First-principles data

hexagonal close-packed Ni, -1.6% biaxial strain in the (11-20) plane
functional: GGA-PBEsol
εzz (z normal to the (112̄0) plane): 1.632 %